{"formula": "CaMg4Au2", "sg": "P42/mnm, tetragonal", "case": "Sr_Ca, 1 in 4", "xc": "DFT-r2SCAN", "density of states within about 0.4 eV of the Fermi energy [states/eV per atom]": 0.382}
{"formula": "Ru5Pt3", "sg": "Cmm2, orthorhombic", "case": "neutral V_Pt (site 2 of 2), 32-atom cell", "xc": "DFT-HSE06", "density of states within about 0.4 eV of the Fermi energy [states/eV per atom]": 0.866}
{"formula": "Nb4WGe3", "sg": "C2/c, monoclinic", "case": "neutral V_Ge (next to 2 Ge and 8 Nb), 32-atom cell", "xc": "DFT-PBEsol", "remark": "doubtful: the average over energy may be far from the value at the Fermi level itself, and can even change the other way", "density of states within about 0.4 eV of the Fermi energy [states/eV per atom]": 0.550}
{"formula": "SrNi2Ga9", "sg": "P6/mmm, hexagonal", "case": "Pb_Ga (2-fold site), 1 in 18", "xc": "DFT-HSE06", "density of states within about 0.4 eV of the Fermi energy [states/eV per atom]": 0.303}
{"formula": "PtPd2Cu9", "sg": "P4/mmm, tetragonal", "case": "neutral V_Cu (site 4 of 4), 48-atom cell", "xc": "DFT-HSE06", "density of states within about 0.4 eV of the Fermi energy [states/eV per atom]": 0.244}
{"formula": "Ta8HfVB12", "sg": "C2/m, monoclinic", "xc": "DFT-r2SCAN", "density of states within about 0.4 eV of the Fermi energy [states/eV per atom]": 0.248, "mixing energy relative to Ta4VB6 and Ta4HfB6 in the Cmmm structure [meV per atom]": 7.340}
{"formula": "Ru9Zn7Sb8", "sg": "Fm-3m, cubic", "case": "Mg_Zn (8-fold site), 1 in 7", "xc": "r2SCAN+SOC", "density of states within about 0.4 eV of the Fermi energy [states/eV per atom]": 0.718}
{"formula": "AuBi2Sb", "sg": "R-3m", "case": "neutral Bi vacancy, 28-atom cell", "xc": "N12", "density of states within about 0.4 eV of the Fermi energy [states/eV per atom]": 0.501}
{"formula": "Zr2PdNiCu2Ga2", "sg": "P-4m2, tetragonal", "case": "neutral V_Zr, 32-atom cell", "xc": "MS-PBEl", "density of states within about 0.4 eV of the Fermi energy [states/eV per atom]": 0.476}
{"formula": "VRh3Ga2", "sg": "P4/mmm", "case": "In substituting for Ga, 1 in 8", "xc": "DFT-PBEsol", "density of states within about 0.4 eV of the Fermi energy [states/eV per atom]": 0.605}
{"formula": "RbAgBr3", "sg": "I4/m, tetragonal", "case": "neutral V_Rb, 30-atom cell", "xc": "mTASK", "density of states within about 0.4 eV of the Fermi energy [states/eV per atom]": 0.205}
{"formula": "YPt4GaAl2", "sg": "R-3m, rhombohedral", "case": "Pb_Ga, 1 in 4", "xc": "SCAN+rVV10", "density of states within about 0.4 eV of the Fermi energy [states/eV per atom]": 0.247}
{"formula": "Pt5In", "sg": "P-62m, hexagonal", "case": "Co_Pt (next to 3 In and 9 Pt), 20% Co", "xc": "DFT-HSE06", "density of states within about 0.4 eV of the Fermi energy [states/eV per atom]": 0.465, "spin polarization ratio near the Fermi energy [%]": -16.54, "net spin magnetisation per cell [μB]": 2.09, "maximum local spin moment [μB]": 2.115}
{"formula": "δ-Al3Ni2", "case": "Fe_Ni, 1 in 18", "xc": "DFT-r2SCAN", "density of states within about 0.4 eV of the Fermi energy [states/eV per atom]": 0.325}
{"formula": "Ti3WGe4Si4", "sg": "P2, monoclinic", "case": "Ta_Ti (next to 6 Ge, 4 Si, 2 Ti and 2 W), 1 in 6", "xc": "OFR2", "density of states within about 0.4 eV of the Fermi energy [states/eV per atom]": 0.395}
{"formula": "TaMoSe4", "sg": "Pmma, orthorhombic", "xc": "DFT (LDA)", "density of states within about 0.4 eV of the Fermi energy [states/eV per atom]": 0.581}
{"formula": "Zr4PtGa3", "sg": "P4/mmm, tetragonal", "xc": "DFT-r2SCAN", "density of states within about 0.4 eV of the Fermi energy [states/eV per atom]": 0.628}
{"formula": "Ta5Ti3C8", "sg": "C222, orthorhombic", "case": "neutral V_Ti (site 2 of 2), 32-atom cell", "xc": "DFT-PBEsol", "density of states within about 0.4 eV of the Fermi energy [states/eV per atom]": 0.259}
{"formula": "Y4InSnC2", "sg": "P-6m2, hexagonal", "case": "Ge_In, 1 in 4", "xc": "vdW-DF2", "density of states within about 0.4 eV of the Fermi energy [states/eV per atom]": 0.466}
{"formula": "Ca3Mg2Al7", "sg": "C2/m, monoclinic", "case": "Hg_Al (6-fold site), 1 in 21", "xc": "DFT-r2SCAN", "density of states within about 0.4 eV of the Fermi energy [states/eV per atom]": 0.393}
{"formula": "Ga3Al2N3SbAs", "sg": "Cm, monoclinic", "xc": "DFT-r2SCAN", "remark": "doubtful", "density of states within about 0.4 eV of the Fermi energy [states/eV per atom]": 0.093}
{"formula": "V2Pd", "sg": "P4/nmm, tetragonal", "case": "neutral vanadium-on-Pd antisite, 24-atom cell", "xc": "DFT-r2SCAN", "remark": "doubtful", "density of states within about 0.4 eV of the Fermi energy [states/eV per atom]": 0.876, "spin polarization ratio near the Fermi energy [%]": -0.89, "net spin magnetisation per cell [μB]": 2.354, "maximum local spin moment [μB]": 1.746}
{"formula": "ScFe4Ga4Al4", "sg": "I4/mmm, tetragonal", "case": "neutral Fe_Al, 26-atom cell", "xc": "DFT-r2SCAN", "density of states within about 0.4 eV of the Fermi energy [states/eV per atom]": 0.453, "spin polarization ratio near the Fermi energy [%]": -24.15, "net spin magnetisation per cell [μB]": 18.38, "maximum local spin moment [μB]": 2.741}
{"formula": "Hf5ZrN6", "sg": "Cm, monoclinic", "xc": "r2SCAN+D3(BJ)", "density of states within about 0.4 eV of the Fermi energy [states/eV per atom]": 0.229}